First-principles data

According to DFT-r2SCAN, the (1 1 0) face of Al3Cu4W [P4/mmm] (3.9 Å thick film) has an average DOS within approximately ±0.2 eV of the Fermi level of 0.363 states/eV per atom.